Computed values

Calculations on Ni2RuIr (space group I-4m2) with DFT-r2SCAN yield a states at Fermi level with spin-orbit coupling of 0.88 per eV per atom and a cohesive energy with spin-orbit coupling of 5.40 eV/atom.
Calculations on Ra2LuIrO6 (radium lutetium iridium oxide) (space group Fm-3m) with DFT-r2SCAN yield an absorption of a small sphere in water (400 to 700 nm) of 11 μm²/μm³ and an absorption of a small sphere in water (700 to 1350 nm) of 0.73 μm²/μm³.
With DFT-r2SCAN, we obtain for CsZnBP2O8 (space group P-1) a gap slope with pressure of 100 meV/GPa, a calculated gap slope with log volume of -3.47 eV, a calculated least direct gap slope with log volume of -3.79 eV and a hydrostatic bulk modulus of 34.6 GPa.
Calculations on NdCo2Ge2 (neodymium cobalt germanide) (space group I4/mmm) with DFT-r2SCAN yield a shear modulus of 71.8 GPa, a Young's modulus of 178 GPa, a Poisson ratio of 0.24, a density of 8.13 g/cm³, a hydrostatic bulk modulus of 114 GPa and a universal anisotropy index of 0.23.
Calculations on FeTi2O5 (iron titanium oxide) (space group C2/c) with r2SCAN+U yield a mean electron effective mass of 3.70 electron masses.
Calculations on C15H14N2O (space group P-1) with r2SCAN+rVV10 yield an elastic constant (C45) of -1.1 GPa, an elastic constant (C46) of -1.2 GPa and an elastic constant (C56) of 2.3 GPa.
Calculations on Tb2ZrSe5 (terbium zirconium selenide) (space group Pnma) with DFT-r2SCAN yield a hole mass (along c) of 0.40 m_e, a hole mass (along b) of 0.70 m_e and a hole mass (along a) of 0.81 m_e.
Calculations on Cs2SrV2O7 (space group C2/c) with DFT-HSE06 yield a calculated band gap of 5.14 eV.
With DFT-r2SCAN, we obtain for PtGeSb (space group P21/c) (remark: metallic, and in good metals electrons carry most of the heat) a bulk over shear modulus of 1.69, a longitudinal sound speed of 4.57 km/s, a transverse sound speed of 2.63 km/s, a mean sound speed of 2.92 km/s, a Debye temperature of 317 K and a minimum lattice thermal conductivity of 0.73 W/(m K).
With DFT-r2SCAN, we obtain for AgRuTeO6 (space group P-31c) an electron mass (in the ab plane) of 1.5 m_e and an electron mass (along c) of 6.9 m_e.
Calculations on Ra2UF8 (radium uranium fluoride) (space group C2/m) with r2SCAN+U yield a mean Bader charge (Ra) of 1.77 e, a mean Bader charge (U) of 2.90 e and a mean Bader charge (F) of -0.81 e.
Calculations on TiTaVIr (space group Pmmm) with DFT-r2SCAN yield a volume of 15.3 Å³ per atom.
Calculations on BaV2P2 (barium vanadium phosphide) (space group I4/mmm) with DFT-r2SCAN yield a wavelength (dip in reflectance) of 530 nm and a reflectance (dip in reflectance) of 33 %.
Calculations on Sr3Ce3NpN8 (strontium cerium neptunium nitride) (space group R-3m) with DFT-r2SCAN yield a nearest neighbours (Np–N) of 2.17 Å, a nearest neighbours (Ce–N) of 2.41 Å and a nearest neighbours (Sr–N) of 2.71 Å.
Calculations on RbMn(SeO4)2 (space group P-1) with DFT-r2SCAN yield an electron density of states mass of 15 m_e, an effective density of conduction states at 300 K of 1.5e+21 per cm³, a distance to the next conduction band of its spin of 1.09 eV, a hole mass of 5.8 m_e, a hole density of states mass of 9.0 m_e and an effective density of valence states at 300 K of 6.8e+20 per cm³.
With DFT-r2SCAN, we obtain for intermetallic Ti2Ni2Ga (space group Immm) a plasma frequency of 3.73 eV, a rms Fermi velocity of 3.00 ×10⁵ m/s, a resistivity times mean free path of 11.4 ×10⁻¹⁶ Ω m², a lowest plasma frequency of 2.82 eV, a highest plasma frequency of 4.38 eV and a resistivity times mean free path along best axis of 9.18 ×10⁻¹⁶ Ω m².